First-principles data

At the DFT-r2SCAN level, KMnHfF7 in Cmcm shows a magnetic moment of 0.5 μ_B/atom.